Al9 Ir2 in P2₁/c, (001)-oriented surface, 4.4 Å film by PBE => density of states at the Fermi energy 0.509 states/eV per atom
Mn3 Pt1 in P6₃/mmc by PBEsol => density of states at the Fermi energy 0.482 states/eV per atom
Cu1 W1 in Cmme by PBEsol => density of states at the Fermi energy 0.528 states/eV per atom
Ag1 Ti3 in Pm3̄m, (111)-oriented surface, 11.7 Å film by r2SCAN => density of states at the Fermi energy 1.845 states/eV per atom
ScSbSTe2 in R3m, sheet, 2 layers by PBE+D3(BJ) => density of states at the Fermi energy 0.248 states/eV per atom
BaSi in Cmcm, (001) surface, 16.4 Å film by LDA => density of states at the Fermi energy 0.448 states/eV per atom
Al1 Cu4 in R3̄m, (0001)-oriented surface, 10.4 Å film by PBE+D2 (remark: doubtful) => density of states at the Fermi energy 0.375 states/eV per atom
rock-salt TiN in Fm-3m by PBE => density of states at the Fermi energy 0.408 states/eV per atom, average Fermi velocity 7.324 10⁵ m/s
Se2 Ta1 in P6₃/mmc, two-dimensional crystal, 3 layers by PBE+D3(BJ) => density of states at the Fermi energy 0.911 states/eV per atom
Si2 Ta1 Ti1 in Pmc2₁ by PBEsol (remark: doubtful) => density of states at the Fermi energy 0.457 states/eV per atom
BaSnGe2 in Cmcm, (001) surface, 7.8 Å film by revPBE+D3(BJ) (remark: doubtful) => density of states at the Fermi energy 0.127 states/eV per atom
Ga1 Sb1 Se2 Te1 in R3m, two-dimensional crystal, 3 layers by PBEsol+D3 => density of states at the Fermi energy 0.135 states/eV per atom
fcc Ni, (001)-oriented surface, 10.6 Å film by PBEsol (remark: doubtful) => density of states at the Fermi energy 1.785 states/eV per atom
Ge2 Si1 Sn1 in P3m1 by r2SCAN => density of states at the Fermi energy 0.017 states/eV per atom
Hg1 Pb2 Sn1 in Cm by PBE => density of states at the Fermi energy 0.495 states/eV per atom, average Fermi velocity 10.38 10⁵ m/s
Ge2 Ni1 Ru1 in P2₁, (100)-oriented surface, 4.8 Å film by PBE => density of states at the Fermi energy 0.450 states/eV per atom
Si2CGe in R3m by r2SCAN => density of states at the Fermi energy 0.158 states/eV per atom, average Fermi velocity 6.408 10⁵ m/s
1T-PtSe2 in P-3m1 by LDA => density of states at the Fermi energy 0.272 states/eV per atom, average Fermi velocity 4.124 10⁵ m/s
Ge1 Ti1 in P6₃/mmc, (0001)-oriented surface, 12.7 Å film by PBE => density of states at the Fermi energy 0.404 states/eV per atom
RuCo2 in P-3m1, (0001) surface, 6.1 Å film by LDA (remark: not the ground state) => density of states at the Fermi energy 1.298 states/eV per atom, spin polarization near the Fermi level -21.53 %, largest local magnetic moment (spin contribution) 1.159 Bohr magnetons
SnCuO2 in P4mm, sheet, 2 layers by LDA => density of states at the Fermi energy 0.288 states/eV per atom
fluorite-type CoSi₂ by PBE => density of states at the Fermi energy 0.349 states/eV per atom, average Fermi velocity 7.431 10⁵ m/s
S2 Se2 Sn1 Ti1 in Pm by optB88-vdW => density of states at the Fermi energy 0.213 states/eV per atom
Ge1 Ni1 Pt1 Si1 in Pmn2₁, (010)-oriented surface, 10.8 Å film by r2SCAN => density of states at the Fermi energy 0.325 states/eV per atom